First-principles data

α-cristobalite SiO2(101) with 2.4 OSiMe3 and 2.4 OH per nm², C atom (in a molecule with no bond to the surface; bonded to O and 2 C; one of 2 alike) of intact adsorbed 2,2,6,6-tetramethyl-3,5-heptanedione (enol), coverage 0.61 per nm² by r2SCAN ΔSCF on r2SCAN+rVV10 geometries (remark: its lab check passed, but had no case like this; one of several forms of this termination) -> BE(C 1s) relative to E_vac of the surface prior to adsorption (single-line experimental calibration) 292.18 eV
α-Al₂O₃ (R3̄c, rhombohedral), oxygen divacancy (V_{O}–V_{O}), total magnetization (μB): 1 for q = +3, 0 for q = +2 by DD-r2SCAN (remark: one charge is never the lowest (negative U); the pair isn't bound at some charges) -> mass-weighted atomic displacement between the relaxed +3 and +2 charge states 1.85 amu^½ Å, max. atomic displacement, +3/+2 0.19 Å
amorphous indium gallium zinc oxide with an atomic ratio of In:Ga:Zn = 1:1:2, O atom (bonded to 1 In, 2 Ga and 1 Zn; 3.74 Å from the defect) at an O vacancy holding one H (charge -1; as H on metal; the missing O was bonded to 1 In, 1 Ga and 2 Zn; nearest metals In at 1.6 Å, Ga at 1.6 Å, Zn at 2.5 Å, Ga at 2.9 Å and Zn at 2.9 Å) by DFT (r2SCAN) (remark: such values missed their lab check; a learned potential made the glass; metals trap two of the electrons, and in HSE06 such forms are almost never as stable as charge +1) -> ¹⁷O quadrupole coupling constant (C_Q) 2.37 MHz, η (EFG) 0.47
B–O hydrolysis assisted by H₃PO₄(aq) in borosilicate glass modeled as the BF₂–OSi(OH)₃ cluster, 3 additional explicit H₂O, etchant at 1 mol L⁻¹, associative reaction path by r2SCAN-D4/SMD//B3LYP-D4 (remark: this method missed its lab check) -> G(first intermediate, adduct) − G(separated reactants) at 25 °C -38.3 kJ mol⁻¹
the reaction MoCp(NO)* → Mo(Cp)* + NO* on Mo(110) by harmonic transition-state theory on optB88-vdW//rev-vdW-DF2 (remark: the same calculation in rev-vdW-DF2 missed its lab check on barriers; an adsorbate's ring lies on the surface, and has nearly left its metal; only an estimate, as no saddle converged) -> log₁₀(k_−1/s⁻¹), reverse step, per site with θ = 1 for each reacting adsorbate, T = 300 °C 6.9
an O vacancy near the interface of amorphous La2O3 on amorphous HfO2, 2.3 Å into the amorphous HfO2 from interface 1, at a site bonded to 3 Hf, Fermi level at the VBM of amorphous La2O3, against O2 molecules by hybrid DFT (HSE06) (remark: one site in one model; not converged with the cell's size; a lower structure may be missing; not checked against measurements) -> defect formation energy in charge state +2 -1.18 eV
Al(C₂H₅)₂I surface species on an Al₃Ta(110) slab with aluminum termination by detailed balance with unit sticking on optB88-vdW//rev-vdW-DF2 (remark: the same calculation in rev-vdW-DF2 missed its lab check on binding energies; some starts fell apart, so it may be short-lived) -> desorption rate constant at 200 °C, log10(k/s⁻¹) -0.1
amorphous SiOCN (hydrogen content 11 at.%, cell composition Si₄₀O₄₀N₁₈C₁₀H₁₄), reaction Si-O + HCl → Si-Cl + H-O of one molecule with one Si-O bond, for one representative 1.6 Å Si–O bond, attacked Si coordinated by 4 O, leaving O by 2 Si, Si–O–Si angle 142° by r2SCAN+rVV10 (remark: the glass is a bond-switching model) -> zero-point shift in the energy of the molecular precursor state at the bond (free gas and empty glass as reference) 0.06 eV
Ta₄N₅ (I4/m, tetragonal), B hopping between interstitial positions, rate-limiting saddle point for migration along [001], 1 N around B, N host atoms displaced from ideal positions by DFT (r2SCAN) (remark: rough, from a coarse k-mesh) -> trace of the relaxation volume tensor 14.1 Å³
monoclinic HfO₂ (P2₁/c, monoclinic), Sn–Nb defect pair (Sn_{Hf}–Nb_{Hf}), charge -2, spin 1/2, about C1 symmetry, nucleus: Hf with 7 O at 2.06 to 2.26 Å, 3.42 Å from the atom with the most spin by PBEsol on HSE06 geometries -> site spin magnetisation (Voronoi-cell integration) 0.012 electrons
aqueous H₂O₂/HF oxidation of the corner SiF-Si bond on an H-terminated Si10 cage representing Si(111), 3 extra explicit H2O, preassociated etchant at 1 mol/L, multistep oxidation by ωB97M-V/C-PCM//B3LYP-D4 (remark: this method missed its lab check; a structure keeps a stray imaginary mode) -> Gibbs free energy of the intermediate (adduct) relative to the separated reactants at 25 °C 84.8 kJ mol⁻¹
amorphous In-Ga-Zn oxide (In:Ga:Zn = 5:1:3), In atom (bonded to 7 O; 3.81 Å from the defect) at an O vacancy holding one H (charge -1; as H on metal; the missing O was bonded to 4 In; nearest metals In at 1.8 Å, In at 1.9 Å, In at 2.1 Å, In at 2.8 Å and Ga at 3.7 Å) by DFT (r2SCAN) (remark: such values missed their lab check, which had only other elements; a learned potential made the glass; it may ionize in a larger cell; metals trap two of the electrons, and in HSE06 such forms are almost never as stable as charge +1) -> quadrupole coupling constant C_Q of ¹¹⁵In -224 MHz, η (EFG) 0.10